We ran r2SCAN+rVV10 on tetragonal cadmium diarsenide (CdAs2) (space group I4_122) and found that its shear modulus is 22 GPa and its elastic modulus is 57 GPa.

We ran r2SCAN+rVV10 on the CaTiO3(001)/AlP(110) interface and found that its work of interfacial separation is 1.72 J/m2, its minimum interfacial distance is 1.82 Å and its interface dipole potential is -2.28 eV.

We ran HSE06+SOC on Cd0.25Mg0.75S0.8125Se0.1875/In0.375Al0.625P on GaAs0.8125P0.1875(110) and found that its VBM of Cd0.25Mg0.75S0.8125Se0.1875 relative to In0.375Al0.625P is -1.24 eV, its theoretical bandgap of Cd0.25Mg0.75S0.8125Se0.1875 is 3.44 eV and its theoretical bandgap of In0.375Al0.625P is 2.18 eV.

We ran r2SCAN+rVV10 with HSE06 band edges on the RhTe2/single-layer antimonene contact (remark: this method failed a lab check: a barrier's change between two contacts, against spectra) and found that its Schottky barrier to the conduction band is 0.897 eV and its Schottky barrier to the valence band is 0.572 eV.